DFT results

With r2SCAN meta-GGA, we obtain for orthorhombic Nb4Al (Fmmm, no. 69) a reflectance (450 nm) of 55 %, a reflectance (550 nm) of 61 %, a reflectance (633 nm) of 61 % and a reflectance (650 nm) of 61 %.
With r²SCAN+rVV10, we obtain for trigonal BaEuCu2Sb2 (P-3m1, no. 164) a reflectance (450 nm) of 41 %, a reflectance (550 nm) of 50 %, a reflectance (633 nm) of 49 % and a reflectance (650 nm) of 48 %.
Calculations on hexagonal Pt2GaSn (P-6m2, no. 187) with r2SCAN meta-GGA yield a reflectance (450 nm) of 49 %, a reflectance (550 nm) of 59 %, a reflectance (633 nm) of 59 % and a reflectance (650 nm) of 59 %.
With r²SCAN+rVV10, we obtain for orthorhombic palladium ditelluride (Pnma, no. 62) a reflectance (450 nm) of 64 %, a reflectance (550 nm) of 67 %, a reflectance (633 nm) of 68 % and a reflectance (650 nm) of 68 %.